1. Pb4SSeTe2 in Pmm2, +0.8% biaxial strain in the (010) plane: PET-OMAD-S (machine-learned potential) V/N 30.7 Å3/atom
2. rhombohedral ZrIn$_{2}$PbO$_{6}$ in R32, at 4.5 GPa: r²SCAN V/N 13.2 Å3/atom
3. shandite-type Pb$_{2}$Rh$_{3}$S$_{2}$, +2% biaxial strain in the (0001) plane: GGA-PBEsol V/N 19.0 Å3/atom
4. monoclinic Sb$_{2}$AlP$_{2}$As in Cm: MACE-MPA-0+D3(BJ) (machine-learned potential) (remark: doubtful: it relaxed to a cell whose proportions differ from the given one's by over 8%) V/N 26.3 Å3/atom
5. trigonal Mo$_{3}$WN$_{4}$ in P3m1, +1.6% biaxial strain in the (0001) plane: DFT-LDA V/N 9.9 Å3/atom
6. tetragonal Al$_{8}$Au$_{4}$Y in I4/mmm: PET-OMat-S (machine-learned potential) V/N 17.9 Å3/atom
7. cubic CdAs in Fm-3m: GGA-PBE V/N 22.7 Å3/atom
8. hexagonal Cu$_{2}$SSe in P-6m2: MACE-MPA-0 (machine-learned potential) (remark: doubtful: it relaxed to a cell whose proportions differ from the given one's by over 8%) V/N 16.0 Å3/atom